Simulation summary

| Crystal | Case | Functional | Remark | log10(r_net / s⁻¹) per site at 150 °C, competing reactions neglected | log10(r_net / s⁻¹) per site at 250 °C, competing reactions neglected | log10(r_net / s⁻¹) per site at 350 °C, competing reactions neglected |
|---|---|---|---|---|---|---|
| a-SiO2 (4.1 OH/nm²) | reaction [C2H3O2]* + TiCl4 → Cl* + [C2H3O2]TiCl3 at a full inhibitor layer of acetic acid (bound by AcOH + OH* → C2H3O2* + H2O; 3.4 per nm²), less one molecule per cell,, 1.45 nm² slab cell, gas phase at 10 Pa | transition-state theory on optB88-vdW//r²SCAN+rVV10 | not checked against measurements; an unconfirmed saddle; one patch of a glass that a learned potential made; the slab has a lower form; with estimated vibrations | -5.7 | -4.6 | -3.8 |
| amorphous Si3N4 with 4.3 NH2 and 4.3 NH per 100 Å² of surface | reaction RuO4 → RuO4* (in which the surface's Si-N bond parts) at a full inhibitor layer of trichloro(propyl)silane (bound by Si(nPr)Cl3 + H* → SiC3H7Cl2* + HCl; 2.6 per nm²), 1.16 nm² slab cell, gas phase at 10 Pa | transition-state theory on r²SCAN+rVV10 | not checked against measurements; from a constrained structure, not a true saddle; its edge-sharing tetrahedra may be unusually reactive; its electronic state is in doubt; one patch of a glass that a learned potential made; the final products' energy is unknown; the slab has a lower form; with estimated vibrations | -42.9 | -34.5 | -28.8 |